Computed values

## wurtzite ZnO, N substituting for O, charge -1, atom: Zn with 1 N at 1.91 Å and 3 O at 2.01 to 2.02 Å, 1.9 Å from the defect
r2SCAN ΔSCF results
remark: such values missed their lab check, which had only other elements
ΔBE(Zn 2p) vs. defect-free bulk: -0.97 eV
initial-state contribution to the Zn 2p core-level shift relative to the perfect crystal: -0.67 eV
screening contribution to the Zn 2p binding-energy shift with respect to the pristine crystal: -0.30 eV

## amorphous InGaZnO₄ quenched at 270 K/ps, Zn atom (neighbours O at 1.86, 1.88 and 1.89 Å; nearest metal Zn at 3.09 Å; 2.22 Å from the defect) at an O vacancy (charge +2; the missing O was bonded to 1 Ga and 2 Zn; nearest metals Zn at 2.2 Å, Zn at 2.4 Å, Ga at 2.5 Å, Ga at 2.7 Å and Ga at 2.7 Å)
LAK ΔSCF on r2SCAN geometries results
remark: not checked against measurements; a learned potential made the glass; includes a lasting rearrangement of the glass; without the cell's charged background, about 0.2 eV higher per unit of positive charge
Zn 2p core-level shift (CLS) from the mean Zn binding energy in the pristine film: 0.27 eV

## amorphous In-Ga-Zn oxide (In:Ga:Zn = 2:3:1), Zn atom (neighbours O at 1.93, 1.96, 1.99 and 2.05 Å; nearest metal Ga at 2.98 Å), defect-free, quenched sample 2
r2SCAN ΔSCF results
remark: not checked against measurements; a learned potential made the glass
Zn 2p core-level shift (CLS) from the mean Zn binding energy in the pristine film: 0.15 eV

## Ga-Zn-O in the amorphous phase (Ga:Zn at. ratio 2:1), Zn atom (with a share of the trapped electrons; neighbours O at 1.93, 2.02 and 2.13 Å; nearest metal Ga at 2.35 Å; 3.72 Å from the defect) at interstitial H (charge -1; as a hydroxyl; nearest metals Ga at 2.4 Å, Zn at 2.4 Å, Ga at 2.7 Å, Ga at 2.9 Å and Ga at 2.9 Å)
HSE06 ΔSCF on r2SCAN geometries results
remark: not checked against measurements; a learned potential made the glass; metals trap two of the electrons, and in HSE06 such forms are almost never as stable as charge +1; includes a lasting rearrangement of the glass; without the cell's charged background, about 0.2 eV higher per unit of positive charge
Zn 2p core-level shift (CLS) from the mean Zn binding energy in the pristine film: -0.22 eV

## HfO₂ on InGaZn₄O₇ (both amorphous), Zn atom (bonded to 4 O at 1.91 to 2.09 Å; 2.5 Å into the amorphous InGaZn4O7 from the interface) in a stack
PBEsol ΔSCF on HSE06 geometries results
remark: atoms' shifts narrowly missed their lab check; one small model of the interface
ΔBE(Zn 2p) vs. the amorphous InGaZn₄O₇ interior mean: -0.36 eV
initial-state contribution to the Zn 2p core-level shift relative to the mean line inside the amorphous InGaZn₄O₇: -0.36 eV
final-state screening component of the Zn 2p XPS shift from the mean line in the bulk-like region of the amorphous InGaZn₄O₇: 0.00 eV

## amorphous In-Ga-Zn-O (In:Ga:Zn = 1:1:2), Zn atom (neighbours O at 2.04, 2.05, 2.17, 2.27 and 2.39 Å; H at 1.82 Å; nearest metal In at 3.10 Å; 1.82 Å from the defect) at interstitial H (charge -1; as H on metal; nearest metals Zn at 1.8 Å, In at 1.9 Å, Zn at 2.9 Å, Ga at 3.0 Å and Zn at 3.2 Å)
HSE06 ΔSCF on r2SCAN geometries results
remark: not checked against measurements; a learned potential made the glass; usually not the lowest form at this charge; without the cell's charged background, about 0.2 eV higher per unit of positive charge
Zn 2p core-level shift (CLS) from the mean Zn binding energy in the pristine film: -0.18 eV

## Ga-Zn-O in the amorphous phase (Ga:Zn at. ratio 1:5), Zn atom (neighbours O at 1.96, 1.97, 1.99 and 2.03 Å; nearest metal Zn at 2.63 Å; 2.59 Å from the defect) at interstitial H (charge +1; as a hydroxyl; nearest metals Zn at 2.4 Å, Zn at 2.6 Å, Zn at 2.6 Å, Zn at 2.6 Å and Zn at 2.7 Å)
HSE06 ΔSCF on r2SCAN geometries results
remark: not checked against measurements; a learned potential made the glass; without the cell's charged background, about 0.2 eV higher per unit of positive charge
Zn 2p core-level shift (CLS) from the mean Zn binding energy in the pristine film: -0.05 eV

## amorphous In-Ga-Zn oxide (In:Ga:Zn = 3:1:2), Zn atom (neighbours O at 1.85, 1.94, 1.99 and 2.28 Å; nearest metal Zn at 2.78 Å; 2.86 Å from the defect) at an O vacancy (charge +2; the missing O was bonded to 1 In, 1 Ga and 2 Zn; nearest metals Zn at 2.6 Å, Zn at 2.9 Å, Ga at 3.1 Å, In at 3.1 Å and In at 3.4 Å)
r2SCAN ΔSCF results
remark: not checked against measurements; a learned potential made the glass; includes a lasting rearrangement of the glass; without the cell's charged background, about 0.2 eV higher per unit of positive charge
Zn 2p core-level shift (CLS) from the mean Zn binding energy in the pristine film: 0.48 eV